crystal & symmetry & functional & remark & result \\
\hline
Ti2InP & P63/mmc & RPA@r²SCAN & - & formation energy -0.73 eV/atom \\
Sc2InGaO6 & P-3m1 & r²SCAN+D3(BJ) & - & calculated band gap 2.82 eV \\
L10 NiPt & - & DFT (PBEsol) & - & volume 12.8 Å³/atom \\
Mo3AlGa2Sb3 & Fmm2 & PET-OMAD-S (machine-learned potential) & without LO-TO splitting & highest zone-center phonon frequency 321 cm-1 \\